Computed values

According to r2SCAN+rVV10, CsKAuSb (P21/m) has an energy separation ΔE to the next valence band of 0.80 eV. According to r2SCAN meta-GGA, Ta$_3$LaO$_9$ (Pnma, orthorhombic) has an energy separation ΔE to the next valence band of 0.00 eV.